First-principles data

[sX-LDA] ordered Mg0.5Zn0.5Se (R3m): computed band gap = 2.5 eV
[rev-vdW-DF2] Sn5SSe5Te4 (P3m1), -2% biaxial strain in the (0001) plane: volume per atom = 27 Å³ per atom
[r²SCAN] Be3HgSe4 (beryllium mercury selenide) (P-43m): computed minimum vertical band gap = 2.096 eV
[SevenNet-l3i5 (machine-learned potential)] NiWSe4 (nickel tungsten selenide) (P2/c), +1.5% [100] uniaxial strain: strain energy = 0.764 meV per atom, uniaxial stress (tension positive) = 0.848 GPa